CsRb₂At₃ [P3̄m1, trigonal] (+1% biaxial strain in the (0001) plane) was studied in DFT-r2SCAN, where its strain component in the direction normal to (0001) equals -1.255 %.
Within DFT-r2SCAN, Ta₂GaC MAX phase (+2.4% biaxial strain in the (0001) plane) is found to have a strain component in the direction normal to (0001) of -2.325 %.
the lithium vanadium telluride LiVTe₂ [P6₃/mmc, hexagonal] (+2% biaxial strain in the (0001) plane) was studied in DFT-HSE06, where its strain component in the direction normal to (0001) equals -1.338 %.
the lithium scandium niobium oxide LiSc₂NbO₆ [R3, rhombohedral] (+1.5% biaxial strain in the (0001) plane) was studied in DFT-HSE06, where its strain component in the direction normal to (0001) equals -0.847 %.
Within DFT-HSE06, the lead hafnium oxide PbHfO₃ [R3m, rhombohedral] (-2.25% biaxial strain in the (0001) plane) is found to have a strain component in the direction normal to (0001) of 1.901 %.
the copper molybdenum bromide Cu₂MoBr₆ [R3̄, rhombohedral] (-1.2% biaxial strain in the (0001) plane) was studied in r2SCAN+D3(BJ), where its strain component in the direction normal to (0001) equals 0.624 %.
Ni2Ge [P63/mmc] (-2% biaxial strain in the (0001) plane) was studied in DFT-r2SCAN, where its strain component in the direction normal to (0001) equals 1.627 %.
Within DFT-r2SCAN, Mg2STe [P3m1] (+0.75% biaxial strain in the (0001) plane) is found to have a strain component in the direction normal to (0001) of -0.629 %.
Within DFT-r2SCAN, ordered Mg₀.₅Hg₀.₅Se₀.₇₅Te₀.₂₅ [P3m1, trigonal] (+1% biaxial strain in the (0001) plane) is found to have a strain component in the direction normal to (0001) of -0.825 %.
Within DFT-r2SCAN, ordered Ba₀.₅Sr₀.₅AgP [P3̄m1, trigonal] (-1.2% biaxial strain in the (0001) plane) is found to have a strain component in the direction normal to (0001) of 0.867 %.
Within DFT-r2SCAN, Ag₃TaSSe₃ [R3m, rhombohedral] (-0.75% biaxial strain in the (0001) plane) is found to have a strain component in the direction normal to (0001) of 0.827 %.
Within r2SCAN+D3(BJ), Mo2SSe2Te [R3m] (+1.2% biaxial strain in the (0001) plane) is found to have a strain component in the direction normal to (0001) of -0.710 %.
Within r2SCAN+D3(BJ), ordered W₀.₇₅Mo₀.₂₅S₀.₅Se₁.₅ [P3m1, trigonal] (+1.5% biaxial strain in the (0001) plane) is found to have a strain component in the direction normal to (0001) of -0.601 %.
Within DFT-PBEsol, PbSb2O6-type CaSb₂O₆ [P3̄1m, trigonal] (-1.5% biaxial strain in the (0001) plane) is found to have a strain component in the direction normal to (0001) of 1.562 %.
Within DFT-r2SCAN, CrTiSi₃C₅ [P3m1, trigonal] (+0.5% biaxial strain in the (0001) plane) is found to have a strain component in the direction normal to (0001) of -0.254 %.
Within DFT-HSE06, In₅AlP₄As₂ [P3m1, trigonal] (+1.6% biaxial strain in the (0001) plane) is found to have a strain component in the direction normal to (0001) of -0.797 %.